{"formula": "Ga2Pt5Pd", "sg": "I4/mmm", "xc": "vdW-DF-C09", "remark": "doubtful: it includes the strain energy of another functional's geometry", "formation energy referenced to the Pm-3m phases of Pt3Ga and Pd3Ga [meV/atom]": -1.884}
{"formula": "Ga2PtPd5", "sg": "I4/mmm", "xc": "vdW-DF-C09", "remark": "doubtful: it includes the strain energy of another functional's geometry", "formation energy referenced to the Pm-3m phases of Pt3Ga and Pd3Ga [meV/atom]": -2.142}